First-principles data

When a carbon substitutional on oxygen in tetragonal YOF [No. 129] is calculated with r2SCAN with HSE06 band edges, the (4+/2+) transition level above the valence band is 2.71 eV, the (4+/2+) transition level below the conduction band is 3.92 eV, the (2+/1+) double donor level above the valence band is 3.07 eV, the (2+/1+) double donor level below the conduction band is 3.56 eV, the (1−/2−) double acceptor level above the valence band is 4.00 eV and the (1−/2−) double acceptor level below the conduction band is 2.63 eV.

When a tungsten substitutional on niobium in Mg₃Nb₂O₈ [No. 64] is calculated with HSE06 (remark: further charges may be stable), the (1+/0) donor level above the valence band is 4.35 eV, the (1+/0) donor level below the conduction band is 1.76 eV, the (0/1−) acceptor level above the valence band is 5.28 eV, the (0/1−) acceptor level below the conduction band is 0.84 eV, the (1−/3−) transition level above the valence band is 5.82 eV and the (1−/3−) transition level below the conduction band is 0.30 eV.

When a selenium vacancy in AgMg₂InSe₄ [No. 121] is calculated with HSE06 (remark: further charges may be stable), the (2+/0) transition level above the valence band is 1.00 eV and the (2+/0) transition level below the conduction band is 1.21 eV.

When interstitial hydrogen in RbPt₂S₃ [No. 166] is calculated with r2SCAN with HSE06 band edges, the (1+/0) donor level above the valence band is 1.13 eV, the (1+/0) donor level below the conduction band is 1.04 eV, the (0/1−) acceptor level above the valence band is 1.69 eV and the (0/1−) acceptor level below the conduction band is 0.48 eV.